{"compound": "Sc2SnN(10-10) surface", "space_group": "P63/mmc", "system": "14.1 Å thick film", "method": "DFT (r2SCAN)", "average distance from each atom to its closest neighbor [Å]": 2.404, "slab thickness d between the centres of the outermost atoms [Å]": 13.27, "shortest interatomic distance [Å]": 2.104}
{"compound": "SrCaGe2N2", "space_group": "P21/m", "method": "PET-OMat-S (machine-learned potential)", "ΔE_f [eV/atom]": -0.65}
{"compound": "Ti3FeN", "space_group": "Cmcm", "method": "DFT (LDA)", "density of states N(E) averaged over approximately E_F ± 0.2 eV [states/eV per atom]": 0.770}
{"compound": "Ga3Al5PAs7", "space_group": "Pm", "system": "neutral Al monovacancy (VAl) (site 3 of 5), relative to the pure elements, supercell of 32 atoms", "method": "DFT (r2SCAN)", "remark": "doubtful: it includes the strain energy of another functional's geometry", "E_form [eV]": 4.64}
{"compound": "SrTi3O7", "space_group": "P21/m", "method": "hybrid DFT (HSE06)", "absorption edge at α = 10 μm⁻¹ [eV]": 4.889, "R at 589 nm [%]": 13.98, "589 nm refractive index": 2.194, "589 nm extinction coefficient": 0.000, "193 nm refractive index": 2.181, "193 nm extinction coefficient": 1.565}
{"compound": "Al5NP3As", "space_group": "Imm2", "method": "DFT (PBEsol)", "harmonic average of the effective mass of holes over crystal directions [m0]": 0.383, "Hill shear modulus [GPa]": 48.68, "Young's modulus E in the Hill approximation [GPa]": 124.8, "Hill-averaged Poisson ratio": 0.281, "H_V (empirical estimate) [GPa]": 7.351}
{"compound": "Hf6CN2", "space_group": "P-31m", "system": "(11-20) surface, 11.1 Å film", "method": "r2SCAN+SOC", "work function Φ [eV]": 3.39}
{"compound": "cubic BaFeO3", "space_group": "Pm-3m", "system": "K substituting for Ba, 1 in 8", "method": "DFT (r2SCAN)", "remark": "doubtful", "substitution energy [eV]": 4.30}
{"compound": "Zr6CoSn2", "space_group": "P-62m", "system": "neutral Co-on-Zr antisite (CoZr) (14-fold site), supercell of 27 atoms", "method": "HISS", "spin polarization ratio near the Fermi energy [%]": 7.96, "total magnetization of the cell [μ_B]": 4.396, "maximum spin magnetic moment on a single atom [μ_B]": 2.039}
{"compound": "Ca4FeO5", "space_group": "I4/m", "method": "PET-OMat-S (machine-learned potential)", "atomic volume [A^3/atom]": 13.4}
{"compound": "ScSe2", "space_group": "P-1", "system": "atomically thin sheet, thickness 1 layer", "method": "r2SCAN+D3(BJ)", "remark": "doubtful", "harmonic average of the effective mass of holes over crystal directions [m0]": 0.866}
{"compound": "Nb2MoWSe8", "space_group": "Pm", "method": "optB88-vdW", "remark": "doubtful: it includes the strain energy of another functional's geometry", "mixing energy relative to NbMoSe4 and NbWSe4 in the R3m structure [meV atom⁻¹]": -1.016}
{"compound": "Ca2GeP2", "space_group": "Cmc21", "system": "neutral Li interstitial (Li_i), relative to the pure elements, supercell of 30 atoms", "method": "DFT (LDA)", "remark": "doubtful: it includes the strain energy of another functional's geometry", "E_form [eV]": -0.20}
{"compound": "Ta2MoSi2(100) surface", "space_group": "P4/mbm", "system": "9.8 Å thick film", "method": "DFT (r2SCAN)", "density of states N(E) averaged over approximately E_F ± 0.2 eV [states/eV per atom]": 0.431}
{"compound": "CoGa2Al6", "space_group": "Immm", "system": "(001) surface, 18.7 Å film", "method": "PBEsol+DMFT", "maximum long-time d-shell magnetic moment in the paramagnetic phase [μ_B]": 0.049, "largest unscreened (instantaneous) d-shell local moment [μ_B]": 1.290, "quasiparticle mass renormalisation": 1.045}
{"compound": "RbLi2BiCl6", "space_group": "R-3", "method": "DFT (PBEsol)", "harmonic average of the effective mass of holes over crystal directions [m0]": 3.130, "Hill shear modulus [GPa]": 7.56, "Young's modulus E in the Hill approximation [GPa]": 19.41, "elastic modulus C11 [GPa]": 31.52, "elastic modulus C12 [GPa]": 10.49}
{"compound": "Ti3MoSi4", "space_group": "Pmmm", "system": "neutral Mo vacancy, 32-atom cell, from the pure elements", "method": "DFT (PBEsol)", "E_form [eV]": 1.18}
{"compound": "LuBiO4(010) surface", "space_group": "C2/c", "system": "10.9 Å thick film", "method": "HSEsol+SOC", "VBM depth below vacuum [eV]": 8.31}
{"compound": "Hf3TiC4", "space_group": "Cmce", "method": "PET-OMat-S (machine-learned potential)", "atomic volume [A^3/atom]": 12.7}
{"compound": "La8PdSn2", "system": "thin (001)-oriented layer, ca. 13 Å thick, in the ordered crystal's own setting, outermost La sites occupied by Sc", "method": "DFT (PBEsol)", "density of states N(E) averaged over approximately E_F ± 0.2 eV [states/eV per atom]": 1.158}
{"compound": "Ni3Sn2Sb2", "space_group": "Cm", "method": "DFT (r2SCAN)", "density of states N(E) averaged over approximately E_F ± 0.2 eV [states/eV per atom]": 0.402}
{"compound": "Sr2MgV2O8", "space_group": "R-3m", "method": "DFT (r2SCAN)", "remark": "doubtful: the cell and its end members may not have kept one structure", "mixing energy relative to Sr3V2O8 and Mg3V2O8 in the R-3m structure [meV atom⁻¹]": 106.6}
{"compound": "Nb3MoRu2", "system": "thin (010)-oriented layer, thickness ≈ 13 Å, indexed as {110} in the underlying cubic cell", "method": "DFT (PBEsol)", "unit-cell parameter a [Å]": 3.171, "b-axis lattice constant [Å]": 4.445, "average distance from each atom to its closest neighbor [Å]": 2.678, "geometric thickness (center to center of the outermost atoms) [Å]": 11.18}
{"compound": "Mo2Pd10Cu3Ag", "space_group": "Amm2", "method": "hybrid DFT (HSE06)", "remark": "doubtful: it includes the strain energy of another functional's geometry", "ΔE_f [eV/atom]": -0.09}